Calculated properties

We ran PBEsol on the (100) surface of Ga3PAs2 (space group Imm2) (3.9 Å film) and found that its ionization potential is 5.33 eV.
We ran AM05 on the (11-20) surface of Al3P2As (space group P3m1) (9.9 Å film) and found that its ionization potential is 5.32 eV.